{"formula": "Si_C near the SiO2/4H-SiC polar-face interfaces (model 3)", "case": "6.4 Å from the SiO2/4H-SiC(0001) interface (Si face, interface 1), on the SiC side, site bonded to 4 Si", "xc": "TASK", "remark": "one site in one model; the same calculation in HSE06 missed its lab check", "effective Hubbard correlation energy U of the defect at charge +1 [eV]": 0.53}